Calculated properties

| crystal | case | method | nearest Si neighbour distance from the Ni solute [angstrom] | nearest W neighbour distance from the Ni solute [angstrom] | Bader charge of the nickel solute [e] | Voronoi cell volume of the Ni solute [Å3] |
|---|---|---|---|---|---|---|
| Ni substituting for W at the (211) twin boundary in C11b WSi2 | most stable site, one solute atom per 0.85 nm² | r²SCAN | 2.37 | 2.99 | -0.28 | 13.8 |